DFT results

DFT-PBEsol run on monoclinic Pb3GeSi2N8 [Pm, monoclinic], at the lattice parameters of Sn3GeSi2N8 finished: average nearest-neighbor distance = 1.864 Å, ⟨d⟩ from the Pb site to its 4 NNs = 2.134 Å
DFT-PBE run on tetragonal Ga4CdMn [I4/mcm, tetragonal] finished: magnetic moment = 0.48 Bohr magnetons per atom
DFT-PBE run on InBNAs [R3m] finished: DOS near E_F (about ±0.2 eV) = 0.036 states/eV per atom
MACE-MPA-0 (machine-learned potential) run on TiIrO4 [Cmmm], +0.5% uniaxial strain along [001] finished: average volume per atom = 11.1 A^3/atom
DFT-PBEsol run on Pb2ZrTiO6 [P4mm], -1.5% biaxial strain in the (001) plane finished: average volume per atom = 13.5 A^3/atom
DFT-HSE06 run on Janus SnSSe [P3m1] finished: calculated lowest direct band-gap energy E_dir = 1.868 eV
GW (G0W0 from PBE) run on tetragonal Al2PAs [P-4m2, tetragonal] finished: calculated lowest direct band-gap energy E_dir = 2.143 eV
DFT (LDA) run on orthorhombic ZnCdMg6O8 [Cmmm, orthorhombic] (remark: without LO-TO splitting) finished: highest Γ-point phonon frequency = 626 cm-1
MACE-MPA-0 (machine-learned potential) run on hexagonal PdCo [P-6m2, hexagonal], ε = +1.5% along [0001], all other strain components zero finished: energy relative to the unstrained structure = 2.895 meV atom⁻¹, uniaxial normal stress (compression negative) = 4.507 GPa
rVV10 run on CdI2-type MgI2, biaxial ε_∥ = +0.8%, (0001) plane finished: lowest zone-centre optic mode frequency (negative when imaginary) = 62.55 cm-1
DFT-PBEsol run on hexagonal Ti4SiN3 [P63/mmc, hexagonal] finished: DOS near E_F (about ±0.4 eV) = 0.434 states/eV per atom
DFT-PBE run on cubic SnTiPb2O6 [Fm-3m, cubic], +1% [110] uniaxial strain (remark: doubtful) finished: m_h* (harmonic average over directions) = 1.809 m0